crystal  case  functional  remark  lower bound on the uptake rate on Pt(111) relative to that on SiO$_{2}$ at 250 °C, as log10  upper bound for the uptake rate on Pt(111) relative to that on SiO$_{2}$, as log10, at 250 °C
Pt(111) (clean) vs. a-SiO$_{2}$ (4.1 OH nm⁻²)  initial uptake of MoCl5 after the inhibitor acetic acid (100 Pa; a layer with a one-molecule gap in each cell wherever it stays), partial pressure of the precursor: 10 Pa  transition-state theory on r2SCAN+rVV10 (no better than guessing on published processes)  this method missed its lab check on sticking probabilities; first steps on ideal surfaces, not a film's selectivity; one patch of a glass that a learned potential made; the limits are for a further step that takes 1 s or no time; the slab has a lower form; this approach missed its lab check on selectivity  3.8  6.4